Calculations on interstitial oxygen in amorphous indium gallium oxide (In:Ga = 3:1) with HISS (remark: a learned potential made the glass; not checked against measurements; it may sooner change its charge at some sites; a lower hop is often missed) yield a standard deviation over sites of the lowest single-hop barrier (charge -2, the spare oxide ion moves on) of 0.36 eV. With r2SCAN meta-GGA, we obtain for a nitrogen-on-carbon substitution paired with a carbon-on-silicon antisite defect in 3C-SiC (F-43m) (3C polytype, charge +1, C3v symmetry, atom: the defect's N, with 3 Si as neighbours) an Einstein frequency along the stiffest axis (all other atoms fixed) of 729 cm^-1, an Einstein wavenumber along the intermediate principal axis (all other atoms fixed) of 725 cm^-1 and a lowest principal Einstein frequency of the atom with the rest of the lattice held fixed of 476 cm^-1. Calculations on interstitial Mg in rutile GeO2 (P42/mnm) (charge +2) with DFT (PBEsol) yield an on-site force constant of Mg along the softest direction of 7.5 eV/Å², an on-site force constant of Mg along the intermediate principal axis of 17.4 eV/Å² and an on-site spring constant k_max of magnesium in the direction of greatest stiffness of 36.9 eV/Å². Calculations on a cobalt-on-yttrium substitution in YAG (Al5Y3O12) with r2SCAN meta-GGA yield an unpaired electron number in the q = 0 state of 4, an unpaired electron number in the q = -1 state of 3, an unpaired electron number in the q = -2 state of 2, an on-site magnetic moment of Co in the 0 charge state, integrated over the PAW sphere of 3.00 μ_B, an on-site magnetic moment of Co in the -1 charge state, integrated over the PAW sphere of 2.70 μ_B and an on-site magnetic moment of Co in the -2 charge state, integrated over the PAW sphere of 1.95 μ_B. With LAK on r2SCAN geometries, we obtain for an O atom (bonded to 2 In and 2 Zn; 3.40 Å from the defect) at interstitial H (charge -1; as a hydroxyl; nearest metals Zn at 2.5 Å, In at 2.8 Å, Zn at 2.9 Å, Zn at 3.1 Å and In at 3.1 Å) in amorphous InZnO_x (In/Zn = 1/2) (remark: such values missed their lab check; a learned potential made the glass; it may ionize in a larger cell; metals trap two of the electrons, and in HSE06 such forms are almost never as stable as charge +1) a ¹⁷O QCC (C_Q) of -3.83 MHz. Calculations on an N atom (in C4H12N2Si; bonded to 2 C and Si) of reacted SiH2(NMe2)2 (split into C4H12N2Si (on Ir and O), H (on O) and H (on Ir)) on Ir(111) surface with a 1/4 ML (2×2) oxygen overlayer in fcc hollow sites (surface coverage 0.98 nm⁻²) with r2SCAN+rVV10 (remark: other products may be lower) yield a bond length d(N-C) of 1.45 Å, a bond length d(N-Si) of 1.71 Å and a height above the topmost non-hydrogen atom of the adsorbate-free surface of 2.4 Å. With rev-vdW-DF2, we obtain for the dissociation of adsorbed ScBr3 into adsorbed ScBr2 and Br on C2H5-precovered Al/Sc-terminated Al3Sc(111) (5.2 C2H5/nm²) (periodic surface cell of 1.16 square nanometres) (remark: the layer rearranges into a higher form than its reference, and a lower one may exist; getting through the layer probably has a higher barrier) a breaking Sc-Br bond distance at the TS of 3.91 Å, a ν‡ (magnitude of the imaginary frequency, fixed slab) of 20 cm^-1, a Bader charge on the adsorbate in the transition state (net) of -0.31 e and a zero-point energy correction to the forward activation energy of -0.01 eV. Calculations on an isolated Cu adatom on a 1T-PtS2 monolayer with transition-state theory on PBEsol with r2SCAN+rVV10's prefactor (remark: the same calculation in r2SCAN+rVV10 missed its lab check on barriers) yield a per-path rate constant for hopping in the lowest-barrier direction at 25 °C of 2.9e+08 s⁻¹, a per-path rate constant for hopping in the lowest-barrier direction at 100 °C of 1.7e+09 s⁻¹, a per-path rate constant for hopping in the lowest-barrier direction at 250 °C of 1.3e+10 s⁻¹ and a per-path rate constant for hopping in the lowest-barrier direction at 400 °C of 4.1e+10 s⁻¹. With r2SCAN meta-GGA, we obtain for a monolayer of SnS-type Sn2SSe whose upper sublayer holds Sn and S and whose lower sublayer holds Sn and Se (after relaxation of an initially polar structure) (remark: not checked against measurements) an Ev vs. top-surface vacuum level of -4.848 eV and a CBM vs. vacuum (top surface) of -3.211 eV. Calculations on the band of the rock of SiH2 bonded to N and O (one mode per cell) at the reacting site before the step O-SiH2(NEt2)* + H2O → O-SiH2(OH)* + HNEt2 (earlier: SiH2(NEt2)2 binds at O-H and loses NEt2 as HNEt2) on a-InGaZnO4 surface at a coverage of 6.9 OH/nm² (slab model with a cell area of 1.2 nm²) with DFT (PBEsol) (remark: not checked against measurements; one small patch, and a learned potential made the glass; rough, from few k-points) yield an IIR per cell (in-plane, x + y) of 18 km/mol. Calculations on Al2Pt (Fm-3m) (fluorite structure, [100] tension superimposed on a constant hydrostatic tension of 2 GPa, other stress components relaxed, stress and strain relative to the hydrostatic state) with DFT (PBEsol) (remark: past the first instability in r2SCAN) yield a true axial stress σt under 25% tensile strain of 20.1 GPa, a true axial stress σt under 27.5% tensile strain of 22.3 GPa, a true axial stress σt under 30% tensile strain of 24.5 GPa, a true axial stress σt under 32.5% tensile strain of 26.8 GPa, a true axial stress σt under 35% tensile strain of 28.9 GPa and a true axial stress σt under 37.5% tensile strain of 30.8 GPa. With r2SCAN meta-GGA, we obtain for an O atom (bonded to 1 In and 2 Ga at 1.81 to 2.21 Å) in amorphous In-Ga oxide (In:Ga = 1:1) (defect-free, quenched sample 8) (remark: such values missed their lab check; a learned potential made the glass) a ¹⁷O QCC (C_Q) of 5.83 MHz and a ηQ of 0.26. Calculations on the surface reaction AlI3* + CuI* → AlI4* + Cu* on an Al/Cu-terminated θ-CuAl2(101) slab with rev-vdW-DF2 (remark: this method puts whole depositions too far uphill) yield a ΔrE for separately adsorbed species of 0.80 eV. Calculations on solid Al3Dy(Me)12 (crystal of discrete molecules packed in P21/c, 8 f.u. in the primitive cell) with rev-vdW-DF2 yield a ⟨Al–C⟩ of 2.040 Å, a ⟨Dy–C⟩ of 2.509 Å, a mean bridged Al-Dy distance of 3.057 Å, an intermolecular d_min(H···H) of 2.16 Å, an intermolecular d_min(C···H) of 2.83 Å and an intermolecular d_min(C···C) of 3.59 Å. Calculations on Sc in place of one Ti atom 1.3 Å below the Al-terminated γ-TiAl(110) surface (indices of the four-atom cell) with rev-vdW-DF2 (remark: this method missed its lab check on pure metals) yield a substitutional formation energy E_form (Sc supplied by solid scandium, Ti removed to solid titanium) of 0.03 eV and a segregation energy ΔE_seg referenced to a like site 4.2 Å beneath the surface (negative values favour this site) of -0.19 eV. With PBEsol on HSE06 geometries, we obtain for a sulfur-on-nitrogen substitution paired with a gallium-on-aluminum substitution in wurtzite AlN (P63mc) (charge 0, spin 1/2, about Cs symmetry, nucleus: Al with 4 N at 1.89 to 1.92 Å, 2.64 Å from the atom with the most spin, mean of 2 alike) (remark: the isotropic part lacks core polarization) a ²⁷Al Fermi contact coupling A_iso of 5.06 MHz and an axial part b of the aluminum-27 hyperfine interaction (A∥ = A_iso + 2b) of 4.92 MHz. Calculations on the transition state of the gas-phase protolysis TiCpCl3 + N2H4 → Ti(NH2NH)Cl3 + CpH (on the singlet potential energy surface) with ωB97X-D3(BJ) yield a r_H–C (forming bond) of 1.35 Å and a Mayer bond order of the incipient H···C bond of 0.53. Calculations on the reaction Pd(Me2amd)2* → Pd vacancy + Pd(Me2amd)2(g) (Me2amd = N,N'-dimethylacetamidinate) at a top Pd atom (originally bonded to 4 Cl) on α-PdCl2(110) surface (in-plane supercell area: 1.55 nm2) with HSE06-D3(BJ)//r2SCAN+rVV10 (remark: not checked against measurements) yield a desorption energy (E_des) of the etch product of 4.12 eV. With r2SCAN meta-GGA, we obtain for a sulfur-on-oxygen substitution paired with a fluorine-on-oxygen substitution in alpha-quartz SiO2 (P3221) (total magnetic moment 1 μB for q = 0 and 0 μB for q = -1, metastable configuration at q = -1) (remark: one charge is never the lowest (negative U); one vibration describes it poorly; such values missed their lab check) a Huang–Rhys factor in charge state 0, starting from the geometry of charge state -1 of 110, an effective harmonic phonon energy of the q = 0 potential energy curve in the 0/-1 configuration coordinate diagram of 21 meV, a Huang–Rhys factor in charge state -1, starting from the geometry of charge state 0 of 53, an effective harmonic phonon energy of the q = -1 potential energy curve in the 0/-1 configuration coordinate diagram of 27 meV and an emission FWHM at 0 K for hole capture in charge state -1 of 0.61 eV. Calculations on an O atom (bonded to 1 In and 1 Ga; to 2 In and 1 Ga without the defect; 1.60 Å from the defect) at interstitial H (charge -1; as a hydroxyl; nearest metals Ga at 2.3 Å, Ga at 2.5 Å, In at 2.6 Å, In at 3.1 Å and In at 3.2 Å) in amorphous In-Ga-Zn oxide (In:Ga:Zn = 3:2:1) with HSE06 on r2SCAN geometries (remark: such values missed their lab check; a learned potential made the glass; metals trap two of the electrons, and in HSE06 such forms are almost never as stable as charge +1; includes a lasting rearrangement of the glass) yield a ¹⁷O QCC (C_Q) of 4.64 MHz. Calculations on the reaction NH3* → NH2* + H* on Al-terminated NiAl(100) with RPBE//rev-vdW-DF2 yield an activation energy from the adsorbed reactant of 0.90 eV and an ETS relative to the gas-phase reactant of -0.01 eV. With r2SCAN meta-GGA, we obtain for a boron-on-zirconium substitution in ZrPbO3 (Pbam) a QTAIM charge of the B atom with the defect in the +1 charge state of 2.40 e, a QTAIM charge of the B atom with the defect in the -1 charge state of 2.41 e and a QTAIM charge of the B atom with the defect in the -5 charge state of 2.39 e. With r2SCAN meta-GGA, we obtain for Sn-doped antipolar orthorhombic Pbca Hf0.5Zr0.5O2 with 6.25% of the cation sites occupied by Sn (epitaxially strained to the (001) plane of the polar phase at -2% biaxial strain, in its own lowest-energy orientation, single Hf15Zr15Sn2O64 SQS) (remark: not checked against measurements) a pseudocubic lattice parameter, shortest axis of 4.946 Å, an intermediate pseudo-cubic cell parameter of 5.170 Å and a longest edge of the pseudocubic cell of 5.249 Å. Calculations on interstitial hydrogen in amorphous indium tungsten zinc oxide (In:W:Zn = 3:1:2) (-1 charge state, H–In bond lengths 1.91 Å and 2.28 Å, shortest H···O distance 2.73 Å) with r2SCAN meta-GGA (remark: a learned potential made the glass; this method's wavenumbers just missed their lab check) yield a top harmonic frequency among the H vibrations of 1230 cm^-1 and a net Bader charge of H of -0.50 e.